First-principles data

crystal; case; theory; remark; result
free-standing Hf0.5Zr0.5O2 slab (parent phase: tetragonal P42/nmc, orientation: (100), cation layers: 8); indexing cell 3.6 × 3.6 × 5.2 Å, Hf–Zr alternating-plane order, faces terminated with 1 × (2 N in place of 3 O) each per 37 Å² cell; r²SCAN+rVV10; "not checked against measurements; it may have no barrier to the lower form; only metastable"; "average bond length d_avg of N coordinated to 3 metal atoms at the surface with lower E_vac 2.14 Å; mean Bader (AIM) charge per N atom bonded to 3 cations at the face whose vacuum level lies lower -1.75 e; average bond length d_avg of O coordinated to 3 metal atoms at the surface with lower E_vac 2.11 Å; mean Bader (AIM) charge per O atom bonded to 3 cations at the face whose vacuum level lies lower -1.32 e"
free-standing (100)-cut membrane of rutile-structured TiO2 (P42/mnm) comprising 6 cationic layers; 2×2 cell, 1 × (3 O replaced by 2 N) on each face per 54 Å² cell; r²SCAN+rVV10; not checked against measurements; "mean cation–N bond length for 3-coordinate N on the higher-vacuum-level side 1.89 Å; average partial charge (Bader) of N with cation coordination number 3 at the higher-vacuum-level termination -1.37 e; mean cation–O bond length for 2-coordinate O on the higher-vacuum-level side 1.83 Å; average partial charge (Bader) of O with cation coordination number 2 at the higher-vacuum-level termination -1.10 e; mean cation–O bond length for 3-coordinate O on the higher-vacuum-level side 2.00 Å; average partial charge (Bader) of O with cation coordination number 3 at the higher-vacuum-level termination -1.21 e"